ωB97X-D3(BJ) gives the MoO(NH2)F3···SiF(NH2)3 product complex formed from MoOF4 and Si(NH2)4 in the gas phase (singlet; second reactant: a molecular model of an amino group; surface modeled: silicon nitride) a S_rel (298 K, 1 bar, separated reactants as zero) of -158.1 J/(mol K), a length of the additional Mo-N bond between the two reactants of 2.48 Å, a bond order (Mayer) of the additional Mo···N bonding interaction between the reactants of 0.37 and a net Hirshfeld charge on the first reactant moiety of -0.32 e. ωB97X-D3(BJ) predicts that the initial complex of CuCl with BH3 on the gas-phase ligand-exchange pathway to CuH + BH2Cl (calculated as a singlet) has a S_rel (298 K, 1 bar, separated reactants as zero) of -122.3 J/(mol K), a length of the additional Cu-B bond between the two reactants of 2.04 Å, a bond order (Mayer) of the additional Cu···B bonding interaction between the reactants of 0.55, a length of the additional Cu-H bond between the two reactants of 1.82 Å, a bond order (Mayer) of the additional Cu···H bonding interaction between the reactants of 0.21 and a net Hirshfeld charge on the first reactant moiety of -0.06 e. ωB97X-D3(BJ) gives the product adduct in the gas-phase ligand-exchange reaction of MoO2Cl2 with AlH3 to give MoH(O)2Cl and AlH2Cl (calculated as a singlet) a S_rel (298 K, 1 bar, separated reactants as zero) of -148.2 J/(mol K), a length of the additional O-Al bond between the two reactants of 1.82 Å, a bond order (Mayer) of the additional O···Al bonding interaction between the reactants of 0.72 and a net Hirshfeld charge on the first reactant moiety of -0.01 e. ωB97X-D3(BJ) gives the product complex of the gas-phase ligand exchange Ru(acac)2(CO)2 + SiH2Cl2 → Ru(acac)Cl(CO)2 + SiH2ClOC(CH3)(CHC(CH3)(O)) (singlet; acac: acetylacetonate) a S_rel (298 K, 1 bar, separated reactants as zero) of -179.8 J/(mol K), a length of the additional Ru-Cl bond between the two reactants of 2.49 Å, a bond order (Mayer) of the additional Ru···Cl bonding interaction between the reactants of 0.46 and a net Hirshfeld charge on the first reactant moiety of 0.27 e. ωB97X-D3(BJ) gives the product complex of the gas-phase protolysis Rh(acac)3 + HCl → Rh(acac)2Cl + Hacac (singlet; Hacac: acetylacetone (enol), acac: acetylacetonate) a S_rel (298 K, 1 bar, separated reactants as zero) of -126.1 J/(mol K) and a net Hirshfeld charge on the first reactant moiety of 0.21 e. ωB97X-D3(BJ) gives the intermediate complex on the reactant side of the transition state for the gas-phase insertion TaBr5 + SiCl2 → Ta(SiBrCl2)Br4 (calculated as a singlet) a S_rel (298 K, 1 bar, separated reactants as zero) of -168.6 J/(mol K) and a net Hirshfeld charge on the first reactant moiety of -0.20 e. ωB97X-D3(BJ) predicts that the intermediate complex on the reactant side of the transition state for the gas-phase insertion MoOCl3 + SiCl2 → MoO(SiCl3)Cl2 (2S+1 = 2) has a S_rel (298 K, 1 bar, separated reactants as zero) of -189.9 J/(mol K), a length of the additional Mo-Cl bond between the two reactants of 2.44 Å, a bond order (Mayer) of the additional Mo···Cl bonding interaction between the reactants of 0.62, a net Hirshfeld charge on the first reactant moiety of -0.01 e and an α minus β electron population on the first reactant's atoms of 0.96. ωB97X-D3(BJ) predicts that the reactant complex of the gas-phase reaction Al(CH3CH(CH3)O)(CH3)2 + SiH3NHSiH3 → Al(N(SiH3)2)(CH3)2 + CH3CH(CH3)OH (singlet; second reactant: a molecular model of an imide bridge; surface modeled: silicon nitride) has a S_rel (298 K, 1 bar, separated reactants as zero) of -212.7 J/(mol K) and a net Hirshfeld charge on the first reactant moiety of -0.26 e. ωB97X-D3(BJ) predicts that the pre-reactive complex for WCl5 + Si(OH)(OSiH3)3 → W(OSi(OSiH3)3)Cl4 + HCl (gas phase) (doublet; second reactant: a molecular model of a lone silanol; surface modeled: silica) has a S_rel (298 K, 1 bar, separated reactants as zero) of -205.4 J/(mol K), a net Hirshfeld charge on the first reactant moiety of -0.10 e and an α minus β electron population on the first reactant's atoms of 0.98. ωB97X-D3(BJ) gives the reactant complex of the gas-phase abstraction Ru(C2H5)Cp(CO)2 + H → Ru(CH3CH)Cp(CO)2 + H2 (doublet) a S_rel (298 K, 1 bar, separated reactants as zero) of -66.3 J/(mol K), a net Hirshfeld charge on the first reactant moiety of -0.02 e and an α minus β electron population on the first reactant's atoms of 0.03. ωB97X-D3(BJ) gives the gas-phase encounter complex of WCl5 and SiF(OSiH3)3 leading to WCl4F and SiCl(OSiH3)3 (doublet; second reactant: a molecular model of a fluoride; surface modeled: silica) a S_rel (298 K, 1 bar, separated reactants as zero) of -205.1 J/(mol K), a length of the additional W-O bond between the two reactants of 2.27 Å, a bond order (Mayer) of the additional W···O bonding interaction between the reactants of 0.27, a net Hirshfeld charge on the first reactant moiety of -0.04 e and an α minus β electron population on the first reactant's atoms of 0.98. ωB97X-D3(BJ) predicts that the reactant-complex minimum on the gas-phase potential energy surface for the protolysis AlF3 + HN(CH3)2 → Al(N(CH3)2)F2 + HF (calculated as a singlet) has a S_rel (298 K, 1 bar, separated reactants as zero) of -159.9 J/(mol K) and a net Hirshfeld charge on the first reactant moiety of -0.39 e. ωB97X-D3(BJ) gives the initial complex of ZnCl2 with AlH(CH3)2 on the gas-phase ligand-exchange pathway to ZnHCl + Al(CH3)2Cl (calculated as a singlet) a S_rel (298 K, 1 bar, separated reactants as zero) of -151.9 J/(mol K), a length of the additional Zn-C bond between the two reactants of 2.07 Å, a bond order (Mayer) of the additional Zn···C bonding interaction between the reactants of 0.67 and a net Hirshfeld charge on the first reactant moiety of 0.03 e. ωB97X-D3(BJ) predicts that the reactant adduct of the vapor-phase abstraction step SnCl2 + H → SnCl + HCl (2S+1 = 2) has a S_rel (298 K, 1 bar, separated reactants as zero) of -97.7 J/(mol K), a length of the additional Sn-H bond between the two reactants of 1.73 Å, a bond order (Mayer) of the additional Sn···H bonding interaction between the reactants of 0.89, a net Hirshfeld charge on the first reactant moiety of 0.05 e and an α minus β electron population on the first reactant's atoms of 0.86. ωB97X-D3(BJ) gives the reactant-complex minimum on the gas-phase potential energy surface for the protolysis TiCl4 + (CH3)3CNH2 → Ti((CH3)3CNH)Cl3 + HCl (calculated as a singlet) a S_rel (298 K, 1 bar, separated reactants as zero) of -163.0 J/(mol K) and a net Hirshfeld charge on the first reactant moiety of -0.22 e. ωB97X-D3(BJ) gives the gas-phase H + RuCl4 abstraction product complex before dissociation into RuCl3 and HCl (2S+1 = 2) (remark: a ground state's spin is unsure; spin-contaminated) a S_rel (298 K, 1 bar, separated reactants as zero) of -68.1 J/(mol K). ωB97X-D3(BJ) predicts that the pre-reactive complex of the abstraction InCl3 + CH3 → InCl2 + CH3Cl in the gas phase (2S+1 = 2) has a S_rel (298 K, 1 bar, separated reactants as zero) of -120.2 J/(mol K), a length of the additional In-C bond between the two reactants of 2.53 Å, a bond order (Mayer) of the additional In···C bonding interaction between the reactants of 0.41, a net Hirshfeld charge on the first reactant moiety of -0.19 e and an α minus β electron population on the first reactant's atoms of 0.22. ωB97X-D3(BJ) gives the pre-reactive complex of the abstraction Ga(CH3)3 + OH → Ga(CH2)(CH3)2 + H2O in the gas phase (2S+1 = 2) a S_rel (298 K, 1 bar, separated reactants as zero) of -112.6 J/(mol K), a length of the additional Ga-O bond between the two reactants of 1.82 Å, a bond order (Mayer) of the additional Ga···O bonding interaction between the reactants of 1.07, a net Hirshfeld charge on the first reactant moiety of 0.28 e and an α minus β electron population on the first reactant's atoms of 0.96. ωB97X-D3(BJ) predicts that the product adduct in the gas-phase ligand-exchange reaction of IrF6 with SiH2Cl2 to give IrHF5 and SiHCl2F (total spin 3/2) has a S_rel (298 K, 1 bar, separated reactants as zero) of -102.3 J/(mol K), a net Hirshfeld charge on the first reactant moiety of -0.19 e and an α minus β electron population on the first reactant's atoms of 3.01. ωB97X-D3(BJ) predicts that an intermediate in the gas-phase ligand-exchange reaction WF6 + BCl3 → WClF5 + BCl2F (total spin 0, having both the existing and the new bonds) has a S_rel (298 K, 1 bar, separated reactants as zero) of -150.6 J/(mol K) and a net Hirshfeld charge on the first reactant moiety of 0.10 e. ωB97X-D3(BJ) gives the reactant complex of the gas-phase abstraction HfF4 + CH3 → HfF3 + CH3F (doublet) a S_rel (298 K, 1 bar, separated reactants as zero) of -109.1 J/(mol K), a length of the additional Hf-C bond between the two reactants of 2.84 Å, a bond order (Mayer) of the additional Hf···C bonding interaction between the reactants of 0.25, a net Hirshfeld charge on the first reactant moiety of -0.16 e and an α minus β electron population on the first reactant's atoms of 0.14. ωB97X-D3(BJ) gives the reactant complex (RC) of the oxidative addition RhCl(CO)(g) + H2O(g) → RhH(OH)Cl(CO)(g) (spin multiplicity 3) a S_rel (298 K, 1 bar, separated reactants as zero) of -111.4 J/(mol K), a net Hirshfeld charge on the first reactant moiety of -0.09 e and an α minus β electron population on the first reactant's atoms of 1.93. ωB97X-D3(BJ) predicts that the entrance-channel complex of the gas-phase NbCl5 + N2H4 → Nb(NH2NH)Cl4 + HCl protolysis (calculated as a singlet) has a S_rel (298 K, 1 bar, separated reactants as zero) of -148.9 J/(mol K) and a net Hirshfeld charge on the first reactant moiety of -0.20 e. ωB97X-D3(BJ) gives the reactant adduct of the vapor-phase abstraction step Al(CH3)2Cl + H → Al(CH3)2 + HCl (2S+1 = 2) a S_rel (298 K, 1 bar, separated reactants as zero) of -81.0 J/(mol K), a length of the additional Al-H bond between the two reactants of 1.59 Å, a bond order (Mayer) of the additional Al···H bonding interaction between the reactants of 0.94, a net Hirshfeld charge on the first reactant moiety of 0.17 e and an α minus β electron population on the first reactant's atoms of 0.97.